Simulation summary

Calculations on Cu2ZnMn(AsO4)2 (C2/m) (start: HSE06) with DFT (HSE06) yield a HSE06 starting-point band gap for G0W0 of 1.63 eV.

Calculations on CuCdO2 (P21/c) (start: HSE06) with DFT (HSE06) yield a HSE06 starting-point band gap for G0W0 of 1.66 eV.